Computed values

We ran r²SCAN on a-InGaZnO$_{4}$ (cooled at 270 K/ps) with interstitial F (total charge -1, fluoride configuration, F bonded 2.09 Å from one In and 2.26 Å from another) (remark: a learned potential made the glass) and found that its highest harmonic wavenumber of the defect's atoms, with the host held is 415 cm-1 and its Bader charge of that F is -0.79 e.